Sr3B2S6 [C2/c, monoclinic]
functional: r2SCAN shifted to the HSE06 gap
n(0): 2.09
high-frequency relative permittivity: 4.35
n at 589 nm: 2.16
static electronic birefringence: 0.178
birefringence at 589 nm: 0.204
Abbe's number: 21

MnInTeO6 [Pc]
functional: r2SCAN+U shifted to the HSE06 gap
n(0): 2.11
high-frequency relative permittivity: 4.45
n at 589 nm: 2.24
static electronic birefringence: 0.114
birefringence at 589 nm: 0.103
threshold energy for direct absorption of 1 per micrometer: 2.73 eV

ZnMnCr2O6 [R3, rhombohedral]
functional: r2SCAN+U shifted to the HSE06 gap
n(0): 2.42
high-frequency relative permittivity: 5.84
n at 589 nm: 2.60
static electronic birefringence: 0.006
birefringence at 589 nm: 0.002
Abbe's number: 7.4

Ca2PbCuF8 [P-1, triclinic]
functional: r2SCAN shifted to the HSE06 gap
n(0): 1.57
high-frequency relative permittivity: 2.46
n at 589 nm: 1.58
static electronic birefringence: 0.043
birefringence at 589 nm: 0.046
Abbe's number: 56

Rb2TlGaBr4 [P2/m, monoclinic]
functional: r2SCAN+rVV10 shifted to the HSE06 gap
n(0): 1.89
high-frequency relative permittivity: 3.57
n at 589 nm: 1.95
static electronic birefringence: 0.020
birefringence at 589 nm: 0.022
Abbe's number: 20

Cs3AgHg2Cl8 [P-3m1, trigonal]
functional: r2SCAN+rVV10 shifted to the HSE06 gap
n(0): 1.84
high-frequency relative permittivity: 3.37
n at 589 nm: 1.91
static electronic birefringence: 0.066
birefringence at 589 nm: 0.056
threshold energy for direct absorption of 1 per micrometer: 3.08 eV

ordered MgTe0.5Se0.5 [R3m, rhombohedral]
functional: r2SCAN+rVV10 shifted to the HSE06 gap
n(0): 2.20
high-frequency relative permittivity: 4.84
n at 589 nm: 2.31
static electronic birefringence: 0.007
birefringence at 589 nm: 0.010
threshold energy for direct absorption of 1 per micrometer: 3.16 eV

BiScO3 [R3c, rhombohedral]
functional: r2SCAN shifted to the HSE06 gap
n(0): 2.28
high-frequency relative permittivity: 5.21
n at 589 nm: 2.36
static electronic birefringence: 0.047
birefringence at 589 nm: 0.058
Abbe's number: 22

GaRuO4 [P2_1/c, monoclinic]
functional: r2SCAN shifted to the HSE06 gap
n(0): 2.90
high-frequency relative permittivity: 8.43
n at 589 nm: 3.95
static electronic birefringence: 0.237
birefringence at 589 nm: 0.996
threshold energy for direct absorption of 1 per micrometer: 1.85 eV

SrY2PdO5 [P4/mbm]
functional: r2SCAN shifted to the HSE06 gap
n(0): 2.10
high-frequency relative permittivity: 4.40
n at 589 nm: 2.15
static electronic birefringence: 0.070
birefringence at 589 nm: 0.082
Abbe's number: 31

CsLaCdBr6 [P-31c, trigonal]
functional: r2SCAN+rVV10 shifted to the HSE06 gap
n(0): 1.76
high-frequency relative permittivity: 3.09
n at 589 nm: 1.80
static electronic birefringence: 0.017
birefringence at 589 nm: 0.021
Abbe's number: 27

V2O3 [C2/c]
functional: r2SCAN+U shifted to the HSE06 gap
n(0): 2.45
high-frequency relative permittivity: 5.98
n at 589 nm: 2.82
static electronic birefringence: 0.304
birefringence at 589 nm: 0.793
threshold energy for direct absorption of 1 per micrometer: 2.21 eV